When BiCu3O6 [Cmmm, no. 65] is calculated with DFT-r2SCAN, the E_form is -0.7 eV/atom.
We ran DFT-r2SCAN on Co13Rh3 [P-6m2, no. 187] and found that its E_form is 0.0 eV/atom.
We ran r2SCAN+U on CaCo3Rh4O12 [Im-3, no. 204] and found that its E_form is -1.3 eV/atom.
We ran r2SCAN+U on MnS3O9 [Cc, no. 9] and found that its E_form is -1.5 eV/atom.
When La3YTe6 [P21/c, no. 14] is calculated with r2SCAN+rVV10, the E_form is -1.8 eV/atom.
We ran DFT-r2SCAN on KSr2Nb3O9 [P-3m1, no. 164] and found that its E_form is -3.0 eV/atom.
When Mn3IBr7 [Cm, no. 8] is calculated with r2SCAN+U+rVV10, the E_form is -0.9 eV/atom.
When HfTi2MnCo8 [R3m, no. 160] is calculated with DFT-r2SCAN, the E_form is -0.2 eV/atom.
We ran DFT-r2SCAN on ScMnGa4 [Pmma, no. 51] and found that its E_form is -0.4 eV/atom.
When Ce3Ir2B2N3 [I4/mmm] is calculated with DFT-r2SCAN, the E_form is -1.3 eV/atom.
We ran DFT-r2SCAN on TaNbFe2Sb2 [Pm, no. 6] and found that its E_form is -0.2 eV/atom.
We ran DFT-r2SCAN on CsNaPtH6 [P312, no. 149] and found that its E_form is -0.4 eV/atom.
When LiCeCd6 [P4/mmm, no. 123] is calculated with DFT-r2SCAN, the E_form is -0.2 eV/atom.
When Ti5Ru6Al [Immm] is calculated with DFT-r2SCAN, the E_form is -0.9 eV/atom.
We ran DFT-r2SCAN on Ac2Pd2Au [Cmmm, no. 65] and found that its E_form is -0.9 eV/atom.
When Y4InS2 [Cmcm, no. 63] is calculated with r2SCAN+rVV10, the E_form is -1.6 eV/atom.
When CeYbCuTe3 [Cmcm] is calculated with r2SCAN+rVV10, the E_form is -1.3 eV/atom.
We ran DFT-r2SCAN on Ce2UNpN4 [P2/m, no. 10] and found that its E_form is -1.6 eV/atom.
When Cs2CuNi3F12 [R-3m, no. 166] is calculated with r2SCAN+U, the E_form is -2.3 eV/atom.
When Sr2NiTiO6 [Fm-3m, no. 225] is calculated with r2SCAN+U, the E_form is -2.6 eV/atom.
When PuCdSb2 [P4/nmm, no. 129] is calculated with r2SCAN+rVV10, the E_form is -0.6 eV/atom.
We ran DFT-r2SCAN on CeNiPN [P4/nmm, no. 129] and found that its E_form is -1.3 eV/atom.
When TlMgNpBr6 [P-31c, no. 163] is calculated with r2SCAN+rVV10, the E_form is -1.6 eV/atom.
We ran DFT-r2SCAN on SrZnGa2 [Pnma, no. 62] and found that its E_form is -0.4 eV/atom.